Formula	Space group	Case	Method	Remark	Defect formation enthalpy ΔH$_{f}$ [eV]
Al$_{4}$HfZrC$_{5}$	R3m	neutral point defect Hf$_\text{Al}$ (site 1 of 4), pure-element reservoirs, 33-atom supercell	LDA	-	-0.54
ScBiO$_{2}$Te	Fmm2	neutral point defect Bi$_\text{Te}$, biaxial ε$_{∥}$ = -2%, (110) plane in the ordered lattice's basis, cell size 25 atoms, μ$_{i}$ at pure-element values	PBEsol	-	1.60
Au$_{3}$Ag$_{3}$Sn$_{2}$	P$\bar{6}$m2	neutral point defect Va$_\text{Sn}$ (site 2 of 2), pure-element reservoirs, 24-atom supercell	PBEsol	doubtful	1.05
ordered GaTe$_{0.5}$Se$_{0.5}$	P$\bar{3}$m1	neutral point defect Cu$_\text{i}$, pure-element reservoirs, 32-atom supercell	SevenNet-0+D3(BJ) (machine-learned potential)	-	0.82
ordered Mg$_{0.6}$Zn$_{0.4}$O	R$\bar{3}$m	neutral point defect Va$_\text{Zn}$, pure-element reservoirs, 40-atom supercell	PBEsol	-	5.36
Hf$_{8}$N$_{5}$	P$\bar{4}$m2	neutral point defect O$_\text{i}$, 26-site supercell, μ_Hf at the Hf-rich limit	MACE-MPA-0 (machine-learned potential)	-	-4.95
zeta′-Au$_{5}$Sn	-	neutral point defect Va$_\text{Au}$ (next to 9 Au and 3 Sn), 24-site supercell, μ_Au at the Au-rich limit	r2SCAN	-	0.14
LaNi$_{2}$B$_{2}$C (lanthanum nickel borocarbide)	I4/mmm	neutral point defect Va$_\text{C}$, pure-element reservoirs, 30-atom supercell	PBEsol	-	0.97
TaMoN$_{2}$	P$\bar{3}$m1	neutral point defect Va$_\text{Mo}$, pure-element reservoirs, 36-atom supercell	PET-OMat-S (machine-learned potential)	-	1.26
TaWMoS$_{6}$	-	neutral point defect Va$_\text{S}$ (next to 1 Mo and 2 Ta) in a sheet, pure-element reservoirs, 27-atom supercell	MACE-MPA-0 (machine-learned potential)	-	2.43
rock-salt sodium chloride	Fm$\bar{3}$m	neutral point defect Cu$_\text{i}$, 32-site supercell, μ_Na at the Na-rich limit	MS2	doubtful: it includes the strain energy of another functional's geometry	4.45
lacunar spinel GaNb$_{4}$Se$_{8}$	-	neutral point defect Va$_\text{Nb}$, pure-element reservoirs, 26-atom supercell	PBEsol	-	3.17
InGaAlN$_{3}$	Imm2	neutral point defect Va$_\text{In}$, pure-element reservoirs, 30-atom supercell	MACE-MPA-0+D3(BJ) (machine-learned potential)	-	5.56
ordered Mg$_{0.5}$Cd$_{0.5}$S	P3m1	neutral point defect Va$_\text{S}$ (next to 1 Cd and 3 Mg), pure-element reservoirs, 36-atom supercell	PET-OMAD-S (machine-learned potential)	-	3.50
pyrite-type germanium dioxide	-	neutral point defect O$_\text{i}$, 24-site supercell, μ_O at the O-rich limit	PBE	-	4.88
Al$_{2}$O$_{3}$ (alumina)	R$\bar{3}$	neutral point defect Va$_\text{Al}$ (site 1 of 3), 70-site supercell, μ_O at the O-rich limit	r2SCAN	-	5.15
AgCuIn$_{4}$	I422	neutral point defect Va$_\text{Ag}$, pure-element reservoirs, 24-atom supercell	r2SCAN	-	0.28
Ta$_{2}$NbN$_{3}$	R32	neutral point defect Va$_\text{N}$, pure-element reservoirs, 24-atom supercell	rSCAN	doubtful: it includes the strain energy of another functional's geometry	5.13
W$_{3}$MoS$_{2}$Se$_{6}$	P3m1	neutral point defect Mo$_\text{W}$ (site 3 of 3), pure-element reservoirs, 36-atom supercell	PBE	doubtful: it includes the strain energy of another functional's geometry	-0.25
GeSb$_{2}$Te$_{4}$ (GST124)	R$\bar{3}$m	neutral point defect Va$_\text{Sb}$, pure-element reservoirs, 28-atom supercell	PET-OMat-S (machine-learned potential)	-	0.25
trigonal Se	P3121	neutral Se vacancy, under +3% of biaxial strain in the (0001) plane, 27-atom cell, from the pure elements	PET-OMat-S+D3(BJ) (machine-learned potential)	-	1.18
BaPtSb	P$\bar{6}$m2	neutral point defect Sb$_\text{i}$, pure-element reservoirs, 24-atom supercell	LAK	doubtful: it includes the strain energy of another functional's geometry	2.24
NbPtSSe$_{3}$	P3m1	neutral point defect Va$_\text{Nb}$, pure-element reservoirs, 24-atom supercell	r2SCAN	doubtful: it includes the strain energy of another functional's geometry	3.71
ordered Ga$_{0.5}$Al$_{0.5}$As	P3m1	neutral point defect Va$_\text{Al}$, referenced to the elemental phases, 36 atoms per supercell, biaxial ε$_{∥}$ = -0.8% in (0001)	PBEsol	-	3.56
WMoS$_{2}$Se$_{2}$	P3m1	neutral point defect Va$_\text{Mo}$ (next to 3 S and 3 Se), pure-element reservoirs, 36-atom supercell	PBE	doubtful: it includes the strain energy of another functional's geometry	5.31
LiGaTe$_{2}$ (lithium gallium telluride)	P$\bar{4}$m2	neutral point defect Te$_\text{i}$, pure-element reservoirs, 32-atom supercell	PBE+D3(BJ)	doubtful: it includes the strain energy of another functional's geometry	1.16
ordered In$_{0.5}$Ga$_{0.5}$As	P1	neutral point defect Va$_\text{As}$ (site 6 of 6), pure-element reservoirs, 24-atom supercell	MACE-MPA-0+D3(BJ) (machine-learned potential)	-	1.41
Li$_{15}$Si$_{4}$	I$\bar{4}$3d	neutral point defect Va$_\text{Si}$, 38-site supercell, μ_Li at the Li-rich limit	PBE+D4	doubtful: it includes the strain energy of another functional's geometry	-0.05
Ba2ZnMoO6	Fm-3m	neutral Mo vacancy, 40-atom cell, from the pure elements	PBEsol	-	15.60
CdMnS$_{2}$	R3m	neutral point defect Va$_\text{Mn}$, pure-element reservoirs, 28-atom supercell	PBEsol	-	1.42
HfZr$_{3}$CN$_{3}$	R3m	neutral point defect Hf$_\text{Zr}$ (site 3 of 3), pure-element reservoirs, 32-atom supercell	PBEsol	-	-0.12
TiPt$_{8}$	I4/mmm	neutral point defect Ti$_\text{Pt}$ (next to 11 Pt and 1 Ti), 27-site supercell, μ_Pt at the Pt-rich limit	r2SCAN	doubtful: it includes the strain energy of another functional's geometry	1.40